Calculated properties

Calculations on CdFHgSb [P-6m2] (on the lattice of CdHgAsF) with PBE+D3 yield a density of states within about 0.2 eV of the Fermi level of 0.156 states/eV per atom and a mean Fermi velocity of 7.232 10⁵ m/s.